Na2TiMoO6 (R3) / PET-MAD-S 1.6+D3(BJ) (machine-learned potential) / C44 20.45 GPa / highest zone-center phonon frequency of the computed cell 895.8 cm⁻¹
trigonal Mo4S4SeTe3 (P3m1, trigonal) / PET-OMat-S+D3(BJ) (machine-learned potential) / C44 17.60 GPa / Hill-averaged Poisson ratio 0.245
ilmenite-type ZnSnO3 (R-3, rhombohedral) / PBE / C44 18.75 GPa
rhombohedral Sc2In2Al3GaO12 (R3, rhombohedral) / SevenNet-0 (machine-learned potential) / C44 71.11 GPa / highest zone-center phonon frequency of the computed cell 669.0 cm⁻¹ / alloy formation enthalpy from the R3 parent compounds ScInAl2O6 and ScInGa2O6 2.794 meV per atom / Hill-averaged Poisson ratio 0.297 / longitudinal sound speed in the polycrystalline material 7.226 km s⁻¹ / v_t (polycrystal) 3.883 km s⁻¹
rhombohedral W6Mo (R-3, rhombohedral) / MACE-MPA-0 (machine-learned potential) / C44 156.0 GPa / Hill-averaged Poisson ratio 0.319 / longitudinal sound speed in the polycrystalline material 5.579 km s⁻¹ / v_t (polycrystal) 2.874 km s⁻¹ / Debye temperature derived from elastic moduli 380.5 K
MoSiC2 (R3m) / MACE-MPA-0 (machine-learned potential) / C44 66.90 GPa
PtCo2NiAl4 (P4/mmm) / SevenNet-l3i5 (machine-learned potential) / C44 70.94 GPa / highest zone-center phonon frequency of the computed cell 377.1 cm⁻¹ / alloy formation enthalpy from the P4/mmm parent compounds PtNi3Al4 and PtCo3Al4 -8.056 meV per atom
tetragonal BaCd11 (I4_1/amd, tetragonal) / SevenNet-0 (machine-learned potential) / C44 7.15 GPa / Hill-averaged Poisson ratio 0.426
tetragonal CsYCdN2 (P-4m2, tetragonal) / MACE-MPA-0 (machine-learned potential) / C44 5.46 GPa / Hill-averaged Poisson ratio 0.316
tetragonal LaPt2GeSi (P4/nmm, tetragonal) / PET-MAD-S 1.6 (machine-learned potential) / C44 49.98 GPa
trigonal AuCuSn2 (P-3m1, trigonal) / PET-MAD-S 1.6 (machine-learned potential) / C44 31.16 GPa
tetragonal Pt2Ge (I4/mmm, tetragonal) / PET-OMAD-S (machine-learned potential) / C44 54.19 GPa / Hill-averaged Poisson ratio 0.370 / longitudinal sound speed in the polycrystalline material 4.078 km s⁻¹ / v_t (polycrystal) 1.850 km s⁻¹ / Debye temperature derived from elastic moduli 244.3 K
tetragonal CoPtPdNi (P4mm, tetragonal) / EAM (force field) / C44 90.31 GPa / Hill-averaged Poisson ratio 0.360 / longitudinal sound speed in the polycrystalline material 4.524 km s⁻¹ / v_t (polycrystal) 2.114 km s⁻¹ / Debye temperature derived from elastic moduli 302.2 K
hexagonal Mg2Co (P6_222, hexagonal) / EAM (force field) (remark: doubtful: it relaxed to a cell whose proportions differ from the given one's by over 8%) / C44 16.12 GPa / highest zone-center phonon frequency of the computed cell 323.4 cm⁻¹
rhombohedral In2GaAl2As5 (R3m, rhombohedral) / PET-OMat-S (machine-learned potential) / C44 28.09 GPa
trigonal LiAg2 (P-3m1, trigonal) / PET-OMat-S (machine-learned potential) / C44 16.10 GPa
rhombohedral NbSiC2 (R3m, rhombohedral) / PET-MAD-S 1.6 (machine-learned potential) / C44 68.46 GPa / Hill-averaged Poisson ratio 0.288 / longitudinal sound speed in the polycrystalline material 8.165 km s⁻¹ / v_t (polycrystal) 4.458 km s⁻¹ / Debye temperature derived from elastic moduli 643.2 K
trigonal Zn3SeTe2 (P3m1, trigonal) / Stillinger-Weber (force field) / C44 25.23 GPa / Hill-averaged Poisson ratio 0.321 / longitudinal sound speed in the polycrystalline material 4.398 km s⁻¹ / v_t (polycrystal) 2.260 km s⁻¹ / Debye temperature derived from elastic moduli 252.8 K
trigonal Cd2Zn2S3Te (P3m1, trigonal) / PET-MAD-S 1.6 (machine-learned potential) / C44 16.41 GPa / Hill-averaged Poisson ratio 0.344
tetragonal Cd2SSe (P-4m2, tetragonal) / Stillinger-Weber (force field) / C44 40.78 GPa / Hill-averaged Poisson ratio 0.240 / longitudinal sound speed in the polycrystalline material 4.447 km s⁻¹ / v_t (polycrystal) 2.600 km s⁻¹ / Debye temperature derived from elastic moduli 288.9 K
hexagonal TaMoC2 (P-6m2, hexagonal) / SevenNet-l3i5 (machine-learned potential) / C44 137.4 GPa
trigonal InAlPSb (P3m1, trigonal) / PET-OMAD-S (machine-learned potential) / C44 18.71 GPa
rhombohedral In3Ga2PAs4 (R3m, rhombohedral) / PBE (remark: doubtful) / C44 26.87 GPa / Hill-averaged Poisson ratio 0.273 / empirical Vickers hardness estimate 4.382 GPa / longitudinal sound speed in the polycrystalline material 4.278 km s⁻¹ / v_t (polycrystal) 2.392 km s⁻¹ / Debye temperature derived from elastic moduli 265.3 K
Ag2Cu2Al (I4mm) / PET-OMAD-S (machine-learned potential) / C44 69.81 GPa / Hill-averaged Poisson ratio 0.386 / longitudinal sound speed in the polycrystalline material 4.301 km s⁻¹ / v_t (polycrystal) 1.855 km s⁻¹ / Debye temperature derived from elastic moduli 258.3 K
trigonal Ga2AlAsSb2 (P3m1, trigonal) / PBEsol / C44 28.70 GPa / Hill-averaged Poisson ratio 0.266 / empirical Vickers hardness estimate 4.704 GPa / longitudinal sound speed in the polycrystalline material 4.424 km s⁻¹ / v_t (polycrystal) 2.497 km s⁻¹ / Debye temperature derived from elastic moduli 276.1 K
LaSi2NbO8 (I-4m2) / LDA / C44 59.41 GPa / Hill-averaged Poisson ratio 0.341 / longitudinal sound speed in the polycrystalline material 7.686 km s⁻¹ / v_t (polycrystal) 3.773 km s⁻¹ / Debye temperature derived from elastic moduli 558.9 K
rhombohedral TiNiSi4 (R-3m, rhombohedral) / PET-OMat-S (machine-learned potential) / C44 88.75 GPa
rhombohedral K4CdP2 (R-3m, rhombohedral) / r2SCAN / C44 5.57 GPa / Hill-averaged Poisson ratio 0.290 / longitudinal sound speed in the polycrystalline material 3.672 km s⁻¹ / v_t (polycrystal) 1.998 km s⁻¹ / Debye temperature derived from elastic moduli 200.8 K
Ag2AlF5 (P4/mmm) / PBE (remark: doubtful: the cell is unstable against strain in DFT) / C44 2.72 GPa / Hill-averaged Poisson ratio 0.382
ilmenite-type LiTaO3 / MACE-MPA-0 (machine-learned potential) / C44 19.36 GPa
SrCdZnAs2 (P3m1) / PBEsol / C44 17.06 GPa
tetragonal Sc2GaAlN4 (P4/mmm, tetragonal) / MACE-MPA-0 (machine-learned potential) / C44 136.9 GPa / Hill-averaged Poisson ratio 0.242 / longitudinal sound speed in the polycrystalline material 8.714 km s⁻¹ / v_t (polycrystal) 5.086 km s⁻¹ / Debye temperature derived from elastic moduli 765.9 K